Computed values

When LAO (LaAlO3) (I4/mcm) is calculated with DFT (PBEsol) (remark: doubtful: it includes the strain energy of another functional's geometry), the formation energy is -3.41 eV/atom. In experiments on LaAlO3 (perovskite, R-3c), the formation enthalpy is -1801.6 kJ/mol, or -3.7345 eV/atom (298 K). When In3GaSe3S (P3m1) ((0001) in-plane biaxial strain of +2.25%) is calculated with MACE-MPA-0+D3(BJ) (machine-learned potential), the volume is 29.1 Å³/atom. We ran PBE+D3 on Cu (Fm-3m) (remark: doubtful) and found that its longitudinal speed of sound in a polycrystal is 5.178 km/s, its transverse speed of sound in a polycrystal is 2.638 km/s and its elastic Debye temperature is 392.6 K. In the lab, it shows a longitudinal speed of sound of 4759 m/s (fcc, bulk waves), a transverse speed of sound of 2300 m/s, or 2.3 km/s (298 K) and a Debye temperature of 340 K (approximate value). When CaSeO4 (P6222) is calculated with PW91, the hole mass (harmonic mean over directions) is 3.572 m_e.